| Formula | Symmetry | System | Theory | Remark | Result |
|---|---|---|---|---|---|
| niobium diboride | No. 191 | Ga diffusing interstitially | r2SCAN | - | net Bader charge of the Ga atom in the transition state 0.17 e; μ(Ga) at the transition state 0 μ_B; saddle-point relaxation volume 22.6 Å3; minimum Ga-B distance at the transition state 1.94 Å; minimum Ga-Nb distance at the transition state 2.21 Å |
| CuAu-I ordered InGaAs2 | P-4m2 | Ru on Ga's site, In and Ga in alternate (001) planes (the real alloy is mostly random), charge +1, atom: Ga with 4 As at 2.47 to 2.53 Å, 4.1 Å from the defect | r2SCAN | - | ground-state Bader charge of Ga 0.66 e; shift in the QTAIM atomic charge of Ga from its value in the defect-free crystal -0.02 e |
| bare β-Ga2O3(010) | - | surface Ga atom (bonded to 3 O, and to Cl of the adsorbate; 0.1 Å above the adsorbate-free surface's top heavy atom; Ga-O 1.81 to 1.91 Å, Ga-adsorbate Cl 2.22 Å) beside reacted ZrCl4 (split into Cl3Zr (on Ga and O) and Cl (on Ga)), coverage 0.73 per nm² | r²SCAN on r²SCAN+rVV10 geometries | the surface is metastable, as it has a lower form; other products may be lower | ground-state Bader charge of Ga 1.80 e; atoms-in-molecules (AIM) charge on Ga with the core vacancy present and its charge counted 2.14 e |
| an extra Ga atom in amorphous Ga2O3 | - | charge +3, mean over cells' lowest sites | r2SCAN | a learned potential made the glass | Bader charge of Ga 1.96 e; total magnetisation 0.0 μ_B |
| purple gold | No. 225 | Ga_Al | r2SCAN | - | Bader charge on Ga 0.46 e; magnetic moment on the Ga atom 0 μ_B; Ω_rel 0.5 Å3; d_min(Ga-Au) 2.63 Å; d_min(Ga-Al) 3.01 Å |
| tungsten mononitride | No. 221 | Ga_N | r2SCAN | - | Bader charge on Ga 0.98 e; magnetic moment on the Ga atom 0 μ_B; Ω_rel 7.9 Å3; d_min(Ga-N) 2.07 Å |
| gallium(III) phosphide | - | Te_P–Zn_Ga, charge 0, atom: Ga with 3 P at 2.34 Å and 1 Te at 2.61 Å, 2.6 Å from the defect | r2SCAN | - | ground-state Bader charge of Ga 0.76 e; shift in the QTAIM atomic charge of Ga from its value in the defect-free crystal -0.04 e |
| molybdenum monophosphide | No. 187 | Ga diffusing interstitially | r2SCAN | - | Bader charge of Ga in the lowest-energy configuration 0.16 e; local magnetic moment on Ga in the most stable configuration 0 μ_B; defect relaxation volume in the ground state 16.7 Å3; shortest Ga-P distance in the lowest-energy state 2.16 Å; shortest Ga-Mo distance in the lowest-energy state 2.52 Å |
| bare GaN(10-10) surface | - | surface Ga atom (bonded to 3 N, and to O of the adsorbate; level with the adsorbate-free surface's top heavy atom) beside intact adsorbed acetylacetone (enol), coverage 1.01 per nm² | r²SCAN on r²SCAN+rVV10 geometries | at best metastable, as a reacted form is lower | ground-state Bader charge of Ga 1.68 e; atoms-in-molecules (AIM) charge on Ga with the core vacancy present and its charge counted 2.02 e |
| bare GaAs(110) surface | - | surface Ga atom (bonded to 2 As, and to O of the adsorbate; 0.6 Å below the adsorbate-free surface's top heavy atom) beside adsorbed atomic O, coverage 0.74 per nm² | r²SCAN on r²SCAN+rVV10 geometries | a bond of the surface opens | ground-state Bader charge of Ga 1.00 e; atoms-in-molecules (AIM) charge on Ga with the core vacancy present and its charge counted 1.03 e |
| gallium(III) antimonide | - | V_Sb, charge -1, atom: Ga with 4 Sb at 2.64 to 2.67 Å, 5.2 Å from the defect | r2SCAN | metastable, as the same atoms form a lower defect | ground-state Bader charge of Ga 0.29 e; shift in the QTAIM atomic charge of Ga from its value in the defect-free crystal -0.02 e |
| aluminium nitride | - | Ga_Al–Ge_Al, charge +1, atom: Ga with 4 N at 1.93 to 1.98 Å, part of the defect | r2SCAN | - | ground-state Bader charge of Ga 1.61 e |
| interstitial Ga in amorphous Cu50Zr50 | - | relaxed from the largest voids, mean over sites | r2SCAN | a learned potential made the glass | q_Bader(Ga) at the lowest-barrier saddle point -1.08 e; volume enclosed by the zero-flux surfaces around Ga at the lowest-barrier hop's saddle point 19.8 Å3; magnetic moment of Ga at the easiest hop's saddle 0 μ_B; closest-atom distance from Ga at the transition state of the lowest-barrier diffusion hop 2.38 Å |
| tungsten silicide | No. 139 | Ga diffusion via vacancies, on Si's site, paired with a vacancy of Si | r2SCAN | - | Bader charge of Ga in the lowest-energy configuration 0.20 e; local magnetic moment on Ga in the most stable configuration 0 μ_B; defect relaxation volume in the ground state 0.3 Å3; shortest Ga-Si distance in the lowest-energy state 2.55 Å; shortest Ga-W distance in the lowest-energy state 2.60 Å |
| hydroxylated rutile SnO2(110), with 4.7 terminal OH and 4.7 bridging OH per nm² | - | Ga atom (in CH4GaO; bonded to O and C, and to 2 O of the surface) of the adsorbed product of the step O-GaMe2* + H2O → O-GaMe(OH)* + CH4 (earlier: GaMe3 binds at O-H and loses Me as CH4), coverage 0.78 per nm² | r²SCAN on r²SCAN+rVV10 geometries | the product may have lower forms | ground-state Bader charge of Ga 1.68 e; atoms-in-molecules (AIM) charge on Ga with the core vacancy present and its charge counted 2.04 e; increase in the adsorbate's Bader electron population with the core hole (an overestimate of the charge transfer) 0.31 |